DFT results

[harmonic transition-state theory on rev-vdW-DF2] the reaction Rh(C2H4)2(Cp)* → Rh(C2H4)(Cp)* + C2H4* on Rh(111) precovered with 7.6 CO per nm², 1.57 nm² cell (remark: this method missed its lab check on clean surfaces' barriers; may be too fast, as any rise to the separated fragments isn't counted): log₁₀ of the forward rate constant k_f (s⁻¹) at 200 °C = -11.3, log₁₀ of the forward rate constant k_f (s⁻¹) at 300 °C = -7.0, log₁₀ of the forward rate constant k_f (s⁻¹) at 400 °C = -4.0